First-principles data

compound	space group	system	theory	lowest zone-centre optic mode frequency (negative when imaginary) [cm⁻¹]
CdCu2SiSSe3	#8	[100] axis strained uniaxially by +1.6%	PBE0	51.29